1. Ti2Bi2O7 (P212121): r2SCAN meta-GGA electronic permittivity by r2SCAN 6.58
2. Ti2HfO6 (P42/mnm): Meep, on r²SCAN with the gap of HSE06 efficiency of a flat lens's zone at 532 nm 52 %
3. ZnMgBr4(102) slab (P2/m): r2SCAN meta-GGA surface energy 0.09 J/m2
4. Be5Se4S (I-4), temperature: 300: r²SCAN+rVV10 lattice thermal conductivity in its best direction at 300 K by the Boltzmann equation in r2SCAN 57.80 W/(m K), mean lattice thermal conductivity with one isotope of each element at 300 K by the Boltzmann equation in r2SCAN 79.88 W/(m K), share of the heat-carrying phonons' scattering that is by four-phonon collisions at 300 K by the Boltzmann equation in r2SCAN 4.3 %, free path beyond which half of the heat is carried at 300 K by the Boltzmann equation in r2SCAN 271.7 nm, lattice thermal conductivity along a at 300 K by the Boltzmann equation in r2SCAN 56.29 W/(m K), lattice thermal conductivity along b at 300 K by the Boltzmann equation in r2SCAN 56.29 W/(m K)
5. ZrNbB4 (P6/mmm): r2SCAN meta-GGA phonon-limited resistivity at 300 K 6.6 μΩ cm
6. WLaB4 (Pbam): r2SCAN meta-GGA volume 11.6 Å³/atom
7. ScLiO2 (Pnma): r²SCAN+rVV10 shear modulus 83 GPa, Young's modulus 201 GPa
8. SrV3O9 (C2221): r2SCAN meta-GGA volume 17.0 Å³/atom
9. TaBa2TlO6 (Fm-3m): G0W0@r²SCAN complexity factor of the electrons by G0W0 2.8, electron mass by G0W0, in the lightest direction 0.34 mₑ, electron mass by G0W0, in the heaviest direction 0.34 mₑ, assured complexity factor of the electrons by G0W0 2.8, assured density-of-states mass of the electrons by G0W0 0.68 mₑ
10. Rb4CaP (P4/nmm): r2SCAN meta-GGA net moment 0.03 μB/atom
11. V2O5 (P21/c): r²SCANh, of the electrons alone, at long wavelengths refractive index 2.186, birefringence 0.356; vs experimental value: V2O5 (Pmmn): refractive index = 2.42
12. InP: ensemble Monte Carlo (on r²SCAN's valleys corrected by HSE06) fall of the electrons' velocity between the field of its maximum and twice that field 37 %, maximum drift velocity of electrons 2.43 10⁷ cm/s, field at which electrons reach 90% of their maximum velocity 9.5 kV/cm, electron mobility along the field by Monte Carlo 4100 cm²/(V s), field at the electrons' peak velocity 13 kV/cm, mean energy of electrons at 100 kV/cm 0.876 eV
13. Ti8Ga8Ac8Sr7BaO48 (F-43m), gap: own, wavelength: 266, thickness: 500: an independent-particle absorption spectrum (r²SCAN, shifted to PBE0's gap) calculated height of the onset of absorption above the band gap 0.14 eV, refractive index at 266 nm 2.27, birefringence at 266 nm 0.000
14. Pd3S(201) slab (Cmcm): DFT (PBEsol) (remark: perhaps lowered by a distortion) surface energy 1.26 J/m2
15. SOF2(20-1) slab (Cm): r²SCAN+rVV10 (remark: perhaps lowered by a distortion) surface energy 0.12 J/m2
16. CrLaO3 (Pnma): r²SCAN+U density 6.73 g/cm³, energy above competing phases -127 meV/atom; vs experimental value: density = 6.74 g/cm³ (perovskite)
17. MgInTeI (R3m): r²SCAN+rVV10 volume 36.6 Å³/atom
18. ErZrRu2 (Fm-3m), (111) surface: r²SCAN+U surface energy 2.27 J/m2
19. Be11Cu2Te12 (P3m1): r2SCAN meta-GGA volume 22.3 Å³/atom
20. AlScO3 (C2/m): r2SCAN meta-GGA shear modulus 85 GPa, Young's modulus 219 GPa; vs experimental value: AlScO3 (perovskite, Pnma): shear modulus = 140 GPa (isotropic aggregate value)
21. Nb2Hf2Ba3KO12(001) slab (P-4m2): r²SCAN+rVV10 surface energy 1.31 J/m2
22. CrSrF4 (I4/mcm): r²SCAN+U (remark: the magnetic order is undecided) net moment 0.67 μB/atom
23. LiGa2SnSb (P-4m2): r2SCAN meta-GGA net moment 0.00 μB/atom
24. HgI2Cl (P1): rev-vdW-DF2 density 5.59 g/cm³, energy above competing phases 26 meV/atom